Calculated properties

r²SCAN predicts that the recoil ejection of Si from the surface of F-Si(111) with one Si-F bond on each topmost Si atom (Si kicked along the outward surface normal, bonded by 4 Si-Si bonds, 2.36 Å beneath the topmost atom, 1.15 nm² supercell, T = 0 K) has a mean length of its Si-Si bonds to the surface (before the kick) of 2.34 Å.